* TlBa₂TaO₆ (space group #225): GGA-PBE net spin moment 0.00 Bohr magnetons per atom
* CsHgAs (space group P4/nmm): r2SCAN+rVV10 net spin moment 0.00 Bohr magnetons per atom
* Tb₂Pd₇Au₇ (space group #16): r²SCAN (remark: 4f moments left out) net spin moment 0.00 Bohr magnetons per atom
* KNiVSe₃ (space group #63): r²SCAN (remark: the magnetic order is undecided) net spin moment 0.06 Bohr magnetons per atom